Calculated properties

compound	symmetry	case	theory	remark	result
polar orthorhombic ZrO₂ (space group 29) with cation-site Co at 3.12% and compensating O vacancies on 1.56% of the O sublattice	-	zero external stress, single Zr₃₁CoO₆₃ SQS cell, concerted ferroelectric switching by O migration across the cation layers via Pbcm	PBEsol	not checked against measurements	switching barrier 126.6 meV per formula unit; energy of the reversed state relative to the start, with the dopants left in place 0.0 meV per formula unit; spontaneous polarization (half the charge switched along c) 65.8 μC/cm²
wurtzite GaN	P63mc	Sb on Ga's site	DD-RSH-CAM	a charge may not be stable	transition level above valence band (+2/+1) 3.08 eV; transition level below conduction band (+2/+1) 0.55 eV; transition level above valence band (+1/0) 3.17 eV; transition level below conduction band (+1/0) 0.46 eV
Al/Rh-terminated RhAl(110) with adsorbed AlHI₂	-	-	rev-vdW-DF2	a bond is so stretched that an adsorbate may be little more than its pieces; some starts fell apart, so it may be short-lived	zero-point energy change on adsorption 0.01 eV; net Bader charge on the adsorbate 0.44 e; work function change on adsorption (one adsorbate per 1.01 nm²) -0.23 eV; highest harmonic wavenumber of the adsorbate 1885 cm-1
CoSi₂	Fm3̄m, #225	fluorite lattice, pulled along [100], free to deform laterally and in shear	r2SCAN	run without spin, though a magnetic state lies lower at the highest stress	lowest phonon frequency (over a small supercell's wavevectors without the translations, negative if imaginary, at 12.5% tensile strain) 1.26 THz